Simulation summary

According to optB88-vdW, a neutral fluorine interstitial defect (F(i)) in LiLa4CuO8 (Cmmm) (supercell of 28 atoms) has a net spin moment of the cell of 1 μB and a largest spin moment on one atom of 0.146 μB.
According to PET-OMat-S (machine-learned potential), the (100) tetragonal Nb4N3 surface (film thickness 8.7 Å) has a surface energy of 1.31 J/m2.
At the LDA level, Sc4O3SeS2 (C2) (remark: doubtful: it includes the strain energy of another functional's geometry) shows an energy of mixing from Sc4O3S3 and Sc4O3Se3 in the R32 structure of 1.752 meV/atom.
At the PBE+D3(BJ) level, a sheet of Sn3ZnO4 (Pmm2) (2 layers) (remark: doubtful) shows an electron affinity of 2.75 eV.
According to WC, a neutral nitrogen vacancy (V(N)) (next to 6 In) in ordered Sc0.5In0.5N (R-3m) (32 atoms per supercell, pure elements as reference) (remark: doubtful: it includes the strain energy of another functional's geometry) has a formation energy of 1.92 eV.
According to PBE, theta-TaN (P-6m2) has a density of states within about 0.2 eV of the Fermi level of 0.031 states/eV per atom.
At the LDA level, ThCr2Si2-type BaPd2As2 (remark: doubtful: it includes the strain energy of another functional's geometry) shows a formation energy of -0.81 eV/atom.
At the PBEsol level, the (111) Al3Ni surface (Pm-3m) (film thickness 11.1 Å) shows a density of states within about 0.2 eV of the Fermi level of 0.386 states/eV per atom.
According to PBEsol, the (10-10) surface of NiAg (R-3m) (6.2 Å film) (remark: doubtful) has a density of states within about 0.2 eV of the Fermi level of 1.354 states/eV per atom.
According to PW91, the (111) Pt surface (film thickness 9.2 Å) has a density of states within about 0.2 eV of the Fermi level of 1.910 states/eV per atom.
At the r2SCAN+rVV10 level, the (001) NiCu surface (C2/m) (film thickness 16.8 Å) shows a work function of 4.71 eV.
According to rev-vdW-DF2, the (11-20) ZrNbCN surface (R3m) (film thickness 6.4 Å) (remark: doubtful) has a density of states within about 0.2 eV of the Fermi level of 0.432 states/eV per atom.
At the LDA level, the (11-20) MnFe3 surface (P-6m2) (film thickness 7.3 Å) (remark: doubtful: it includes the strain energy of another functional's geometry) shows a surface energy of 4.69 J/m2.
According to PBEsol, the (111) L12 MnPt3 surface (film thickness 15.6 Å) has a work function of 5.33 eV.
At the PBE level, the (001) Li9Al4 surface (C2/m) (film thickness 15.5 Å) (remark: doubtful: it includes the strain energy of another functional's geometry) shows a surface energy of 0.71 J/m2.
At the PBEsol level, an oxygen atom occupying a hydrogen lattice site (O(H)) in LaH2F (P6/mmm) (doped with 4.17% oxygen) (remark: doubtful) shows a net spin moment of the cell of 0.488 μB and a largest spin moment on one atom of 0.022 μB.
According to PBE+D3(BJ), BiSbBr6 (R3) has a hole mass (harmonic mean over directions) of 6.088 m_e, a shear modulus (Hill average) of 5.81 GPa, a Young's modulus (Hill average) of 14.86 GPa, an elastic constant C11 of 23.54 GPa and an elastic constant C12 of 9.79 GPa.
According to HSE06@PBE, the (100) monoclinic InGaO3 surface (film thickness 6.3 Å) (remark: doubtful: differences from other cells or methods may come from unequal k-meshes, smearings or other settings) has a calculated smallest direct gap of 3.577 eV. Experiment gives bulk InGaO3 (β-Ga2O3 type, C2/m) a band gap of 3.3 eV (approximate).
At the PBE level, ordered In0.8Al0.2As (Cm) shows a lattice constant a of 7.470 Å, a lattice constant b of 4.313 Å and a lattice constant c of 17.78 Å.
According to PBEsol, the (010) ordered Ta0.25Nb0.75Ru surface (Cmmm) (film thickness 5.9 Å) has a work function of 4.51 eV.
According to PBE, Se substituting for As (next to 3 Al and 1 Ga) in Ga3Al2P3As2 (Cm) (1 in 6) has a substitution energy of 0.48 eV.
According to PBE, the (11-20) In2GaAs2Sb surface (P3m1) (film thickness 6.6 Å) has an ionization energy of 4.88 eV.
At the PBE level, Ge2Sn (P-3m1) shows a volume of 28.1 Å³/atom.
According to rigid-ion Morse (force field), ordered Sn0.5Si0.5O2 (P2) has a volume of 16.0 Å³/atom.